First-principles data

PbP2O6F2 (P-3) by SevenNet-0+D3(BJ) (machine-learned potential) (remark: doubtful: it relaxed to a cell whose proportions differ from the given one's by over 8%) → K0 12 GPa
Ca8CoNi3 (Pm) by PET-OMat-S (machine-learned potential) → K0 24 GPa
ordered Mg0.25Zn0.75Te (P-4m2) by PET-OMat-S (machine-learned potential) → K0 40 GPa
RbNaAg2Se2 (C2/m) by PET-OMat-S (machine-learned potential) → K0 7 GPa